{"formula": "ZrCuIn", "sg": "P6_3mc", "xc": "PBEsol", "volume [Å³ per atom]": 18.5}
{"formula": "InNbF6", "sg": "Fm-3m", "xc": "HSE06", "volume [Å³ per atom]": 26.1}
{"formula": "Ta3Ru", "sg": "Pm-3n", "xc": "HSE06", "volume [Å³ per atom]": 16.8}
{"formula": "Y2InO", "sg": "R-3m", "xc": "SG4", "volume [Å³ per atom]": 20.1}